Simulation summary

At the r2SCAN+rVV10 level, the (01-18) surface of CsY3Te4 (space group R-3m) shows a work function of 2.73 eV.
At the PBEsol level, a (001)-oriented ReFeB4 surface (space group Pmma, no. 51) shows a work function of 4.96 eV.
According to r2SCAN, a (0001)-oriented NaY2Se3 surface (space group P63/mmc, no. 194) has a work function of 1.26 eV.
According to r2SCAN, a (11-26)-oriented Zr9O2N4 surface (space group P-3c1, no. 165) has a work function of 2.91 eV.
According to r2SCAN, a (120)-oriented Ti5CuAl4 surface (space group P4/m, no. 83) has a work function of 3.91 eV.
According to r2SCAN+rVV10, a (111)-oriented LiPdIn2 surface (space group Fm-3m, no. 225) has a work function of 3.57 eV.
At the r2SCAN level, a (02-21)-oriented Zr2VAl3 surface (space group R-3m, no. 166) shows a work function of 3.72 eV.
At the r2SCAN level, the (001) surface of MgPtGa2 (space group Cmcm) shows a work function of 4.22 eV.